compound	space group	functional	mixing enthalpy with respect to Pbam Ta₂O₅ and Pbam Nb₂O₅ [meV atom⁻¹]
Ta3NbO10	Pm	MACE-MPA-0 (machine-learned potential)	-0.356